Q: What does PBEsol give for VMoSi3C5 (P3m1)?
A: The near-Fermi-level density of states (DOS, window half-width ≈ 0.2 eV) is 0.284 states/eV per atom.

Task: estimate the r²SCAN result for Mg₂NiGaO₆ (R3, No. 146) (+1% biaxial strain in the (0001) plane).
Answer: near-Fermi-level density of states (DOS, window half-width ≈ 0.2 eV) 0.481 states/eV per atom, spin polarisation near the Fermi level -96.16 %, highest spin magnetic moment among all atomic sites 0.171 Bohr magnetons, strain energy 1.721 meV atom⁻¹ and average in-plane normal stress (+ tensile, − compressive) 3.313 GPa

Q: What does PBEsol give for Nb (niobium) (Im3̄m, No. 229) (-0.8% biaxial strain in the (110) plane)?
A: The near-Fermi-level density of states (DOS, window half-width ≈ 0.2 eV) is 1.514 states/eV per atom, the mean Fermi velocity ⟨vF⟩ is 5.632 10⁵ m/s, the strain energy is 1.427 meV atom⁻¹ and the average in-plane normal stress (+ tensile, − compressive) is -1.437 GPa.

Task: estimate the MS-PBEl result for A15 Nb3Sn (Pm-3n) (+2.4% uniaxial strain along [001], other dimensions held).
Answer: near-Fermi-level density of states (DOS, window half-width ≈ 0.2 eV) 1.266 states/eV per atom

Q: What does PBEsol+SOC give for SrZnSi (P6̄m2, No. 187)?
A: The near-Fermi-level density of states (DOS, window half-width ≈ 0.2 eV) is 0.378 states/eV per atom.

Task: estimate the MS-B86bl result for Sn₂Te₃ (R3̄m, No. 166).
Answer: near-Fermi-level density of states (DOS, window half-width ≈ 0.2 eV) 0.451 states/eV per atom

Task: estimate the HSE06 result for V₃IrN (Pm3̄m, No. 221).
Answer: near-Fermi-level density of states (DOS, window half-width ≈ 0.2 eV) 0.529 states/eV per atom, shear modulus (VRH average) 100.2 GPa, VRH-averaged elastic modulus E 271.1 GPa, elastic stiffness c11 491.6 GPa, elastic stiffness c12 212.4 GPa and elastic stiffness c44 80.11 GPa

Q: What does rVV10 give for AgCuAuSn (Pmmm, No. 47)?
A: The near-Fermi-level density of states (DOS, window half-width ≈ 0.2 eV) is 0.320 states/eV per atom.

Q: What does TPSS give for Ti2InSi (P4/mmm) (on the lattice of Ti2InGa)?
A: The near-Fermi-level density of states (DOS, window half-width ≈ 0.2 eV) is 0.579 states/eV per atom and the mean Fermi velocity ⟨vF⟩ is 3.307 10⁵ m/s.

Q: What does rev-vdW-DF2 give for CrPSe₃ (C2/m, No. 12)?
A: The near-Fermi-level density of states (DOS, window half-width ≈ 0.2 eV) is 0.375 states/eV per atom, the spin polarisation near the Fermi level is -6.31 % and the highest spin magnetic moment among all atomic sites is 2.748 Bohr magnetons.

Q: What does WC give for PbSnZnSe3 (I4mm)?
A: The near-Fermi-level density of states (DOS, window half-width ≈ 0.2 eV) is 0.118 states/eV per atom.

Q: What does HSE06 give for Eu₂MgZnAl₆ (C222, No. 21) (+3% biaxial strain in the (100) plane) (remark: doubtful)?
A: The near-Fermi-level density of states (DOS, window half-width ≈ 0.2 eV) is 0.208 states/eV per atom.

Task: estimate the LDA result for SrSnZnSb₂ (Cmc2₁, No. 36).
Answer: near-Fermi-level density of states (DOS, window half-width ≈ 0.2 eV) 0.127 states/eV per atom

Q: What does optB88-vdW give for Ru4CoAu4 (I4/mmm)?
A: The near-Fermi-level density of states (DOS, window half-width ≈ 0.2 eV) is 1.254 states/eV per atom, the spin polarisation near the Fermi level is -27.07 % and the highest spin magnetic moment among all atomic sites is 1.829 Bohr magnetons.

Task: estimate the r2SCAN+rVV10 result for PdAuIn (I4mm, No. 107) (-2.25% uniaxial strain along [001]).
Answer: near-Fermi-level density of states (DOS, window half-width ≈ 0.2 eV) 0.342 states/eV per atom and mean Fermi velocity ⟨vF⟩ 10.93 10⁵ m/s

Task: estimate the TM result for Co₃GeO₄ (I4̄2m, No. 121).
Answer: near-Fermi-level density of states (DOS, window half-width ≈ 0.2 eV) 0.316 states/eV per atom, spin polarisation near the Fermi level -83.92 % and highest spin magnetic moment among all atomic sites 2.283 Bohr magnetons